Simulation summary

Crystal, Symmetry, Case, Functional, Remark, Result
CW, #187, "random distribution of tungsten vacancies, 11.8 per 100 lattice sites, or 24% of the W sites", PBEsol, some light atoms bonded to each other; not fully relaxed, typical W–W NN distance 2.79 Å; typical distance d(W–C) to the closest C atom 2.08 Å; typical C–C NN distance 2.64 Å
WSi2, I4/mmm, "randomly placed Si vacancies, 3.2 per 100 lattice sites, or 5% of the Si sites", PBEsol, -, typical W–W NN distance 3.15 Å; typical distance d(W–Si) to the closest Si atom 2.58 Å; typical Si–Si NN distance 2.59 Å